Calculations on ordered Si0.5Ge0.5 (P3m1, No. 156) with PET-OMat-S (machine-learned potential) yield a lowest optical phonon at the zone centre (negative if imaginary) of 47.04 cm⁻¹.
Calculations on Cs6CoZnCl10 (I-42m) (at 3 GPa) with GGA-PBEsol yield a lattice constant a of 8.640 Å, a lattice constant c of 13.80 Å, a density of 4.113 g/cm³, a mean distance to the nearest neighbour of 2.696 Å, a shortest distance from Cs to its first shell of neighbours of 3.229 Å and a longest distance from Cs to its first shell of neighbours of 3.535 Å.
Calculations on lanthanum copper oxysulfide (P4/nmm, No. 129) (-1.5% strain applied along the [110] axis) with PET-MAD-S 1.6 (machine-learned potential) yield an energy relative to the unstrained cell of 1.418 meV/atom and a uniaxial stress, positive in tension of -1.805 GPa.
With SevenNet-l3i5 (machine-learned potential), we obtain for RuIrGeSi (P4mm) (-0.5% biaxial strain in the (001) plane) a volume of 13.9 Å³/atom.